formula  space group  system  method  remark  solution energy of K relative to bulk K and bulk Ti [eV]
RuTi  Pm-3m  K-on-Ti substitution  PBEsol on r2SCAN geometries  not checked against measurements; may not be converged with the cell's size  6.61